Computed values

compound	space group	case	functional	remark	result
clean ruthenium (0001) surface	-	reaction Ru(EtCp)2 → C14H17Ru* + H* (by C-H scission; Ru(EtCp)2 = bis(ethylcyclopentadienyl)ruthenium) at a full inhibitor layer of (dimethylamino)trimethylsilane (bound by SiMe3(NMe2) → SiC5H14N* + ½ H2; 1.9 per nm²), in-plane cell area 1.57 nm², pressure of the gas 10 Pa	transition-state theory on rev-vdW-DF2//r²SCAN+rVV10	not checked against measurements; from a constrained structure, not a true saddle; the inhibitors move aside, over an unknown barrier; the top may be a constrained point on the way into the layer; with estimated vibrations	E_a(from adsorbed state, 250 °C) in the Arrhenius rate law 0.51 eV; common logarithm of the forward reaction rate coefficient (per second, from the adsorbed state) at 250 °C 7.2; log10 of the backward rate constant (s⁻¹) at 250 °C 8.6; log10 of the fraction of impinging molecules that react at 250 °C -6.7
underdense amorphous InGaZnO₄ of density 4.75 g/cm³	-	O atom (neighbours Ga at 1.84 Å (which has 4 O), Zn at 1.98 Å (4 O), In at 2.11 Å (5 O); 3.14 Å from the defect) at an O vacancy (charge +2; the missing O was bonded to 2 In and 1 Ga; nearest metals In at 2.2 Å, Ga at 2.3 Å, Zn at 2.8 Å and In at 3.3 Å)	HSE06 ΔSCF on r²SCAN geometries	not checked against measurements; a learned potential made the glass; includes a lasting rearrangement of the glass; without the cell's charged background, about 0.2 eV higher per unit of positive charge	O 1s chemical shift in binding energy, referenced to the average of all O sites in the defect-free film 0.15 eV
(Be, Sn)-codoped w-GaN with Be on 16.7% and Sn on 16.7% of cation sites	-	stress-free, Ga₃₂Be₈Sn₈N₄₈ SQS supercell, one configuration	HSE06 hybrid DFT	not checked against measurements	a 3.180 Å; unit-cell dimension along the c axis 5.154 Å
bare (100) face of MgO	-	C atom (bonded to H, 2 C and Zr; one of 5 alike) of intact adsorbed ZrCp(NMe2)3, θ = 0.71 nm⁻²	r²SCAN+rVV10	a bond of the surface opens	bonded C–H distance 1.08 Å; bonded C–C distance 1.40 Å; bonded C–Zr distance 2.75 Å; height relative to the topmost heavy atom of the surface before adsorption 5.2 Å
bare (110) face of RuAl	-	surface Ru atom (bonded to H, 6 Al and 4 Ru; level with the adsorbate-free surface's top heavy atom; one of 2 alike) beside reacted HF (split into F (on Al and Ru) and H (on Ru)), θ = 1.00 nm⁻²	r²SCAN ΔSCF on r²SCAN+rVV10 geometries	its lab check passed, but had no case like this; other products may be lower	ruthenium 3d5/2 core-electron binding energy shift (ΔCEBE) from the same level in the substrate -0.04 eV; initial-state term of ΔE_B(Ru 3d5/2) relative to the substrate line 0.05 eV; final-state component of the Ru 3d5/2 CLS (referenced to the substrate line) -0.09 eV
Q³ α-cristobalite SiO₂(101) surface (4.9 SiOH nm⁻²)	-	band of the Si-O stretch of OH bonded to Si (mixed with the bend of OH bonded to Si; motion of the slab's own bonds; 4 modes per cell) at the reacting site before the step O-H* + GaMe3 → O-GaMe2* + CH4, computational cell 1.6 nm² in area	r²SCAN+rVV10	such values missed their lab check in r2SCAN+rVV10	intensity-weighted centroid of the harmonic frequencies 915 cm^-1; harmonic frequency ω of the deuterated analog (D for H) 868 cm^-1
amorphous In-Ga-Zn oxide (In:Ga:Zn = 4:1:1)	-	Ga atom (bonded to 4 O; 1.64 Å from the defect) at an O vacancy (charge +2; the missing O was bonded to 3 In and 1 Ga; nearest metals Ga at 1.6 Å, In at 2.1 Å, In at 2.5 Å, In at 2.8 Å and In at 3.3 Å)	HSE06 on r²SCAN geometries	such values missed their lab check; a learned potential made the glass	gallium-71 quadrupolar coupling C_Q 28.7 MHz
CHOH* → COH* + H* on Co/Si-terminated CoSi(100)	-	-	harmonic transition-state theory on r²SCAN+rVV10//rev-vdW-DF2	the same calculation in rev-vdW-DF2 missed its lab check on barriers; the slab's lower magnetic state isn't used	decadic logarithm of the forward rate coefficient in s⁻¹ at 200 °C 6.1; decadic logarithm of the forward rate coefficient in s⁻¹ at 300 °C 7.3; decadic logarithm of the forward rate coefficient in s⁻¹ at 400 °C 8.2; log10 of the reverse reaction rate per site in s⁻¹ at unit coverages and 300 °C 11.3
polar o-phase (Pca21) HfO₂ (101) film with 7 layers of metal ions and vacuum on both sides	-	polar c axis, bare surfaces	r²SCAN+rVV10	not checked against measurements; it may have no barrier to the lower form; only metastable	fraction of the bulk polar displacement present at the slab centre, along the bulk polar direction 56 %; modulus of the in-plane polar displacement u_IP (cations relative to anions, slab centre) 0.160 Å; mid-slab polar offset of cations from anions in the direction of the positive surface 0.071 Å
reaction of Co(CH₂CHCH₂)(CO)₃ with Si₂H₆ to form Co(SiH₃)(CO)₃ and SiH₃CH₂CHCH₂ in the gas phase	-	-	r²SCAN-D4//ωB97X-D3(BJ)	not checked against measurements	Δ_rH(298 K) 58.8 kJ mol⁻¹
4H-SiC	P63mc	Li on C's site, 4H polytype, quasi-cubic (k) C site, charge -1, Li relaxed off the site, like an interstitial beside a vacancy, no free-carrier scattering, 1e20 defects/cm³	r²SCAN + T-matrix and Boltzmann transport	this method missed its lab check on dopants that give free carriers; the defect's scattering is probably a little low	average inverse phonon lifetime due to defects at 2 THz 0.39 ns⁻¹; average inverse phonon lifetime due to defects at 3 THz 2.1 ns⁻¹; average inverse phonon lifetime due to defects at 4 THz 7.4 ns⁻¹; average inverse phonon lifetime due to defects at 6 THz 79 ns⁻¹; average inverse phonon lifetime due to defects at 8 THz 210 ns⁻¹; average inverse phonon lifetime due to defects at 12 THz 200 ns⁻¹
gas-phase dissociation P2H4⁻ → PH2⁻ + PH2	-	parent molecule: diphosphane	ωB97M-V//ωB97X-D3(BJ)	not checked against measurements; the ion is at best metastable	D(0 K) 0.88 eV
clean (001) surface of C54-TiSi₂	-	reaction HfCl4 → HfCl3* + Cl* at a full inhibitor layer of acetic acid (bound by AcOH → C2H3O2* + H*; 3.2 per nm²), in-plane cell area 1.57 nm², pressure of the gas 10 Pa	transition-state theory on r²SCAN+rVV10	not checked against measurements; from a constrained structure, not a true saddle; the slab has a lower form; with estimated vibrations	E_a(from adsorbed state, 250 °C) in the Arrhenius rate law 0.59 eV; log10 of the frequency factor for reaction of the adsorbed molecule in s⁻¹ at 250 °C 13.1; common logarithm of the forward reaction rate coefficient (per second, from the adsorbed state) at 250 °C 7.5; log10 of the backward rate constant (s⁻¹) at 250 °C 9.8; lg(r_f / s⁻¹) per site, reverse reaction excluded, T = 250 °C 4.1
hydroxyl-covered (0001) face of alpha-Al₂O₃ with 15.3 bridged OH groups/nm²	-	band of the bend of OH bonded to two Al (the 2nd highest in wavenumber of 3 such; 2 modes per cell) at the reacting site after the step O-H* + MoF6 → O-MoF5* + HF, computational cell 1.4 nm² in area	DFT (PBEsol)	such values missed their lab check in r2SCAN+rVV10; the product may have lower forms	intensity-weighted centroid of the harmonic frequencies 824 cm^-1
Ta at the Σ5 symmetric tilt grain boundary with [001] tilt axis and (210) GB plane in bcc Mo	-	1 solute atom per 0.89 nm²	r2SCAN meta-GGA	not checked against measurements	surface binding energy of the solute relative to a substitutional site in bulk Mo, negative for binding, for the site inherited from the cleaved boundary 0.04 eV
one I dopant at a first-layer Ir lattice site of the Ir(111) slab	-	iodine relaxes away from the ideal site	RPBE on rescaled rev-vdW-DF2 geometries	the same calculation in rev-vdW-DF2 missed its lab check on pure metals; metastable, as the impurity lies lower away from the site	substitution energy of I for Ir (I referenced to gas-phase HI minus ½ H₂, Ir to solid Ir) 0.14 eV; E_segr from a like site at 4.4 Å depth to this site (negative if exothermic) -4.78 eV
MoSi₂	I4/mmm	C11b crystal, stretched in the [110] direction, cell otherwise free to relax	r2SCAN meta-GGA	-	[001] lateral strain at a longitudinal tensile strain of 1% -0.1 %; [001] lateral strain at a longitudinal tensile strain of 2.5% -0.3 %; [001] lateral strain at a longitudinal tensile strain of 5% -0.6 %; [001] lateral strain at a longitudinal tensile strain of 7.5% -0.8 %; [001] lateral strain at a longitudinal tensile strain of 10% -1.0 %
gaseous AlCl(NMe2)2	-	-	PBE0-D3(BJ)	-	molecular dipole moment 2.15 D; orbital energy of the HOMO -6.23 eV; computed E_LUMO − E_HOMO 5.77 eV; E_ZPVE 437.9 kJ mol⁻¹; S⦵(298 K) 441 J/(mol K); calculated harmonic wavenumber of the strongest IR absorption band 2982 cm^-1
ZrO₂ in non-crystalline form	-	one H2O molecule, at rest in the deepest energy well of a single cell, centered 1.54 Å from the closest atom of the undisturbed matrix, with a closest contact of 1.49 Å between H and O	r²SCAN+rVV10	a learned potential made the glass; bonds of the glass change; for the intact gas, which may also react with the glass	net Bader charge on the molecule -0.03 e; longest intramolecular bond length 1.029 Å; greatest distance moved by any atom of the glass 0.97 Å; glass strain energy 1.07 eV
gaseous C2F3	-	name: trifluorovinyl radical	binary-encounter-Bethe (BEB) theory on Hartree-Fock orbitals with an ωB97M-V threshold	not checked against measurements	electron impact energy at maximum σ_ion 114 eV
amorphous 1:3:6 indium-gallium-zinc oxide	-	O atom (bonded to 2 Ga and 1 Zn; to 1 In and 2 Ga without the defect; 3.66 Å from the defect) at interstitial H (charge -1; as a hydroxyl; nearest metals Zn at 2.4 Å, Zn at 2.4 Å, In at 2.6 Å, Zn at 2.7 Å and Zn at 2.7 Å)	HSE06 on r²SCAN geometries	such values missed their lab check; a learned potential made the glass; metals trap two of the electrons, and in HSE06 such forms are almost never as stable as charge +1	nuclear quadrupole coupling constant C_Q of ¹⁷O 5.06 MHz
Ni₃Si	Pm-3m	Si vacancy	r²SCAN + dilute-defect thermodynamics with r²SCAN vibrations	this method missed its lab check on diffusion in compounds; uses lower magnetic states in which it wasn't relaxed	log10 c_eq (per lattice site) at 400 °C, stoichiometric composition -15.1; log₁₀ of the thermal-equilibrium defect concentration per lattice site at 400 °C for an 0.2 at.% Ni excess -11.8; log₁₀ of the thermal-equilibrium defect concentration per lattice site at 400 °C for an 0.2 at.% Si excess -18.3
In3AlAs4	P-43m	Ga on Al's site, an ordered alloy, in the growth that favours it most, with chemical potentials relative to the elements of -0.16 eV for Ga and -0.49 eV for Al	r²SCAN+rVV10 with HSE06 band edges	not checked against measurements	energy of formation for net charge 0 with the electron chemical potential at the VBM 0.06 eV; formation energy with the Fermi level at midgap 0.06 eV
hydrogenated amorphous silicon carbide (SiC:H) with 42% H (modelled as Si40C44H60)	-	one NO molecule, at one cell's bottleneck, in a ring of 9 Si and 9 C atoms, centred 1.84 Å from the nearest atom of the undisturbed glass, closest contact N to H 1.84 Å	r²SCAN+rVV10	the glass is a bond-switching model; the search can miss sites where the gas takes an electron or reacts; for the intact gas, which may also react with the glass	length of the activated jump 1.6 Å; max. net displacement of a matrix atom in the diffusion jump 1.6 Å; diffusion barrier of that individual hop from its less stable site, with coarser settings 1.03 eV; single-hop migration barrier from the deeper site (coarser settings) 1.41 eV
pseudomorphic Ag on clean Ta-terminated θ-TaN(0001)	-	-	rev-vdW-DF2	the same calculation in r2SCAN+rVV10 missed its lab check on wetting	energy change per atom on transferring metal from its unstrained bulk to monolayer 1 (negative when it wets) -0.57 eV; ΔE per atom for adding monolayer 2 from unstrained bulk metal -0.16 eV; ΔE per atom for adding monolayer 3 from unstrained bulk metal -0.02 eV; difference in surface energy between the 1 ML-covered and clean substrate, film atoms referenced to the bulk metal -1.23 J/m²; adsorption energy per atom of the first monolayer, free-atom reference (positive = exothermic) 3.34 eV
ZrReSi	P-62m	r2SCAN structure	DFT (PBEsol)	-	product of bulk resistivity and electron mean free path for current along a, with constant mean free path 61.6 ×10⁻¹⁶ Ω m²; ρ₀λ product along c (constant mean free path approximation) 20.3 ×10⁻¹⁶ Ω m²; product of bulk resistivity and electron mean free path ρ_0λ (constant λ, conductivity averaged over directions) 36.7 ×10⁻¹⁶ Ω m²
otherwise H-passivated Si(001)-2×1 surface with rebonded SB steps	-	reaction SiHCl3(g) → SiCl3* + H* (dissociative adsorption) at the two atoms of the upper terrace's last dimer (bare Si and bare Si), slab model with a 4.73 nm² lateral cell	r²SCAN+rVV10	-	TS distance between the two Si atoms that become bonded 3.13 Å; TS distance between the H and Si atoms that become bonded 1.73 Å; transition-state interatomic distance of the Si–H bond broken in the reaction 1.56 Å; lower bound on the TS imaginary frequency 129 cm^-1
ZnEt2 adsorbed on bare Cu(100)	-	coverage 0.99 per nm², intact	r²SCAN+rVV10	this method missed its lab check	binding energy to the surface (negative if bound) -1.57 eV
bare W(110)	-	Mo(CO)6 adsorbed on a full inhibitor layer of CF3COOH (bound by CF3COOH → C2OF3* + O* + ½ H2; 3.4 per nm²), less one molecule per cell,, 1.48 nm² cell	r²SCAN+rVV10	not checked against measurements; the adsorbed precursor has a lower state, perhaps behind a barrier	molecular ΔE_ads (negative for binding) -1.47 eV
pair of neutral F and Lu atoms in vacuum	-	most stable electronic state found, E = 0 for the dissociated atoms	scalar-relativistic CCSD(T)	not checked against measurements	interaction energy ΔE_int at 0.2 Å 10040.4 eV; interaction energy ΔE_int at 0.25 Å 6131.3 eV; interaction energy ΔE_int at 0.3 Å 3971.5 eV; interaction energy ΔE_int at 0.35 Å 2641.4 eV; interaction energy ΔE_int at 0.4 Å 1808.7 eV; interaction energy ΔE_int at 0.45 Å 1277.6 eV
monoclinic-phase (001) HfO₂ on top of a-SiO₂	-	Hf atom (bonded to 7 O at 1.94 to 2.65 Å; 0.6 Å into the monoclinic HfO2 from the interface) in a stack	HSE06 ΔSCF	atoms' shifts narrowly missed their lab check; one small model of the interface; the frozen core made Hf's shifts 21% too large in test molecules	shift in the hafnium 4f binding energy from its average in the interior of the monoclinic HfO₂ 0.13 eV
zinc-blende GaP	F-43m	Cu on Ga's site	r2SCAN meta-GGA	the spin is unsure	number of singly occupied orbitals in the -1 charge state 1; number of singly occupied orbitals in the -2 charge state 0.0; μ_Cu in the PAW sphere at defect charge state q = -1 0.20 Bohr magnetons